DFT results

Ti3Pd5 (P4/mmm) by r2SCAN → density 9.13 g/cm³, energy above competing phases -1 meV/atom, cohesive energy 4.95 eV/atom, states at Fermi level 0.57 per eV per atom
anatase (titania) by HSE06 → computed least direct gap 3.99 eV [experiment: smallest direct gap = 3.5 eV (anatase)]
FeTh2S5 (C2/c) by r²SCAN+rVV10 → volume 21.3 Å³/atom
MoRh₂B₂ (Cc, no. 9) by r2SCAN → density 9.86 g/cm³, energy above competing phases 92 meV/atom, cohesive energy 6.12 eV/atom, states at Fermi level 0.48 per eV per atom
MnFeAs (P4/nmm, no. 129) by PBE → magnetic moment 0.00 μB/atom
WF3 (Pm-3m), transition: Néel by r²SCAN+U fit to orders → Curie-Weiss temperature by the fit to orders -438 K, magnon bandwidth by the fit to orders 74 meV, magnon speed by the fit to orders 26.5 km/s
V3S4 (P63/m), no spin by r2SCAN → density 4.03 g/cm³, cohesive energy 4.85 eV/atom, states at Fermi level 0.55 per eV per atom
LaIrGe (P6₃/mmc, no. 194) by PBE → density 9.86 g/cm³, energy above competing phases 18 meV/atom, cohesive energy 5.91 eV/atom, states at Fermi level 0.76 per eV per atom
PbSnO₂ (P4/nmm, no. 129) by r²SCAN+rVV10 → density 7.98 g/cm³, energy above competing phases 128 meV/atom, cohesive energy 4.40 eV/atom
Cs₂PbHf₂O₆ (I4/mmm, no. 139) by PBEsol → magnetic moment 0.00 μB/atom
Ni₁₂Fe₁₁TiO₃₂ (R3m, no. 160) by r²SCAN+U (remark: the magnetic order is undecided) → magnetic moment 0.11 μB/atom
EuIrSi3 (I4mm) by r2SCAN → volume 17.6 Å³/atom